Within PET-MAD-S 1.6 (machine-learned potential), orthorhombic Al<sub>5</sub>Sb<sub>3</sub>As<sub>2</sub> [Imm2] is found to have an atomic volume of 26.8 Å3/atom.
a trigonal HfOTe(11-20) slab [P3m1] (film 8.8 angstroms in thickness) was studied in DFT-r2SCAN, where its CBM depth below vacuum equals 4.38 eV.
Within optB88-vdW, a neutral tantalum vacancy in anti-CdI2-type Ta<sub>2</sub>C (27-atom simulation cell, C-rich chemical potentials) (remark: doubtful: it includes the strain energy of another functional's geometry) is found to have a formation enthalpy of 3.97 eV.
Within DFT-PBE, a cubic TiRuAgAl(110) slab [F-43m] (film 4.4 angstroms in thickness) is found to have an average nearest-neighbor distance of 2.514 Å, a slab thickness between the outermost nuclei of 2.857 Å and a minimum interatomic distance of 2.356 Å.